Simulation summary

Task: estimate the BKS (force field) result for the (001) surface of moganite (SiO2) in C2/c (10.3 Å film) (remark: doubtful).
Answer: surface energy 3.07 J/m²
In experiments on SiO2 (amorphous), the mean surface energy is 0.26 J/m² (296 K, total surface energy (enthalpy), heat of solution).

Q: What does PET-OMAD-S (machine-learned potential) give for a (112̄0) slab of AlBN₂ in P3m1 (4.3-Å-thick slab)?
A: The surface energy is 1.49 J/m².

Task: estimate the SevenNet-l3i5 (machine-learned potential) result for the (100) surface of HfNiSi2 in Pmn21 (3.9 Å film).
Answer: surface energy 1.41 J/m²

Q: What does PBE give for the (11-20) surface of InGaPSb in P3m1 (8.4 Å film) (remark: doubtful: it includes the strain energy of another functional's geometry)?
A: The surface energy is 0.16 J/m².

Q: What does PBE give for the (010) surface of Cu2InAlO4 in C2/m (6.2 Å film)?
A: The surface energy is 0.72 J/m².

Task: estimate the PET-OMat-S (machine-learned potential) result for the (010) surface of fergusonite YNbO4 in C2/c (10.9 Å film).
Answer: surface energy 1.01 J/m²

Task: estimate the PBEsol result for a (112̄0) slab of ordered Sc₀.₇₅In₀.₂₅N in R3̄m (6.4-Å-thick slab).
Answer: surface energy 2.35 J/m²

Q: What does PBEsol give for a (112̄0) slab of PtFe in R3̄m (5.4-Å-thick slab)?
A: The surface energy is 2.30 J/m².

Q: What does r2SCAN give for a (100) slab of rutile VO₂ in P4₂/mnm (6.8-Å-thick slab)?
A: The surface energy is 0.84 J/m².

Q: What does r2SCAN give for the (10-10) surface of Li6AgZn in R-3m (5.2 Å film) (remark: doubtful: it includes the strain energy of another functional's geometry)?
A: The surface energy is 0.56 J/m².

Q: What does PET-OMat-S (machine-learned potential) give for the (100) surface of LiZnPS4 in I-4 (8.6 Å film)?
A: The surface energy is 0.24 J/m².

Task: estimate the SevenNet-l3i5 (machine-learned potential) result for the (001) surface of HfTiO4 in P-421m (12.3 Å film).
Answer: surface energy 1.72 J/m²

Q: What does PBE give for a (101̄0) slab of NiAs-type MgTe (7.2-Å-thick slab) (remark: doubtful: it includes the strain energy of another functional's geometry)?
A: The surface energy is 0.36 J/m².

Q: What does r2SCAN give for a (0001) slab of D019 Al₃Y (4.6-Å-thick slab) (remark: doubtful: it includes the strain energy of another functional's geometry)?
A: The surface energy is 1.23 J/m².

Q: What does PET-OMAD-S (machine-learned potential) give for a (112̄0) slab of ordered AlP₀.₅As₀.₅ in R3m (4.0-Å-thick slab)?
A: The surface energy is 0.75 J/m².

Q: What does PET-OMat-S (machine-learned potential) give for the (010) surface of Nb3CN2 in Immm (4.4 Å film)?
A: The surface energy is 1.10 J/m².